When a Si dangling bond (backed by two N and one O) with added F near the interface of Si4O5N2 on Si(001) (depth in a-Si4O5N2 = 4.1 Å, relative to interface 1) is calculated with r2SCAN (remark: one site in one model; the site was built around H, so may be tight; a lower structure may be missing; not checked against measurements), the binding energy (positive if bound) relative to interstitial F 4.7 Å into the amorphous Si4O5N2 (Fermi level at the VBM of Si) is 2.09 eV, the binding energy (positive if bound) relative to interstitial F 4.7 Å into the amorphous Si4O5N2 (Fermi level at mid-gap of Si) is 1.71 eV and the binding energy (positive if bound) relative to interstitial F 4.7 Å into the amorphous Si4O5N2 (Fermi level at the CBM of Si) is 1.33 eV.